Computed values

PBE predicts that Pd5B (space group I4/mmm) (+1.2% uniaxial strain along [110]) has a lattice parameter a of 3.134 Å, a c-axis length of 17.53 Å, a calculated density of 10.47 g/cm3, an average distance from each atom to its closest neighbor of 2.260 Å, a distance from boron to the closest atom in its first coordination shell of 1.970 Å and a maximum distance from B to its first-shell neighbors of 2.228 Å. PBE gives HfWS5 (space group I4mm) (at 3 GPa) a lattice parameter a of 6.511 Å, a c-axis length of 10.85 Å, a calculated density of 3.774 g/cm3, an average distance from each atom to its closest neighbor of 2.263 Å, a distance from sulfur to the closest atom in its first coordination shell of 2.178 Å and a maximum distance from S to its first-shell neighbors of 2.407 Å. PBEsol gives V2RuFe (space group P4/mmm) a lattice parameter a of 2.931 Å, a c-axis length of 5.788 Å, a calculated density of 8.645 g/cm3 and an average distance from each atom to its closest neighbor of 2.505 Å. PBEsol predicts that In2Ga2SeTe3 (space group Pmm2) (at 4.5 GPa) has a lattice parameter a of 4.047 Å, a unit cell dimension b of 5.815 Å, a c-axis length of 8.184 Å, a calculated density of 7.163 g/cm3, an average distance from each atom to its closest neighbor of 2.813 Å and a distance from gallium to the closest atom in its first coordination shell of 2.727 Å. PBEsol predicts that TaNb3Se8 (space group P2/m) (-0.75% uniaxial strain along [100]) has a lattice parameter a of 5.700 Å, a unit cell dimension b of 3.405 Å, a c-axis length of 13.07 Å, a calculated density of 7.144 g/cm3, an average distance from each atom to its closest neighbor of 2.547 Å and a distance from niobium to the closest atom in its first coordination shell of 2.546 Å. PBEsol gives Ag4FCl3 (space group P4/mmm) (-1% biaxial strain in the (110) plane) a lattice parameter a of 3.805 Å, a c-axis length of 10.33 Å, a calculated density of 6.183 g/cm3, an average distance from each atom to its closest neighbor of 2.474 Å, a distance from fluorine to the closest atom in its first coordination shell of 2.358 Å and a maximum distance from F to its first-shell neighbors of 2.358 Å. PBEsol gives Mn2IrCo (space group C2/m) (remark: not the ground state) a lattice parameter a of 8.311 Å, a unit cell dimension b of 2.560 Å, a c-axis length of 4.315 Å, a calculated density of 13.28 g/cm3, an average distance from each atom to its closest neighbor of 2.432 Å and a β (conventional cell) of 100.3 degrees. r²SCAN predicts that Mg2ScSbO2 (space group I4/mmm) (at 4 GPa) has a lattice parameter a of 3.981 Å, a c-axis length of 10.97 Å, a calculated density of 4.726 g/cm3 and an average distance from each atom to its closest neighbor of 2.211 Å. PBE predicts that rock salt europium(II) sulfide (-1.6% uniaxial strain along [111]) has a lattice parameter a of 5.821 Å, a calculated density of 6.198 g/cm3, an average distance from each atom to its closest neighbor of 2.911 Å, a distance from europium to the closest atom in its first coordination shell of 2.911 Å, a maximum distance from Eu to its first-shell neighbors of 2.911 Å and a mean strain normal to the load axis of 0.441 %. Experiment gives unstrained EuS (Fm-3m) a = 5.968 Å. Experiment gives unstrained EuS (cubic, Fm-3m) a density of 5.75 g/cm³. PBE gives Ta3NbS10 (space group P4mm) (at 2 GPa) a lattice parameter a of 6.493 Å, a c-axis length of 11.00 Å, a calculated density of 3.425 g/cm3, an average distance from each atom to its closest neighbor of 2.307 Å, a distance from sulfur to the closest atom in its first coordination shell of 2.248 Å and a maximum distance from S to its first-shell neighbors of 2.353 Å. PBE gives Co2ZrSnH6 (space group Amm2) (spins ferromagnetic) a lattice parameter a of 4.566 Å, a unit cell dimension b of 3.434 Å, a c-axis length of 11.26 Å, a calculated density of 6.279 g/cm3 and an average distance from each atom to its closest neighbor of 1.737 Å. r²SCAN predicts that BaPbZr2O6 (space group Cm) has a lattice parameter a of 5.980 Å, a unit cell dimension b of 5.914 Å, a c-axis length of 8.366 Å, a calculated density of 6.993 g/cm3, an average distance from each atom to its closest neighbor of 2.165 Å and a β (conventional cell) of 90.10 degrees.